First-principles data

At the ωB97M-V//ωB97X-D3(BJ) level, gaseous B(SiH3)2 (name: bis(silyl)boron) shows a B 2p share of the extra electron's orbital in the relaxed anion of 73 %, a H 1s share of the extra electron's orbital in the relaxed anion of 16 %, a share of the extra electron's orbital in the relaxed anion that lies outside the free atoms' occupied shells of 8 % and a root-mean-square radius of the extra electron's orbital in the relaxed anion of 1.8 Å.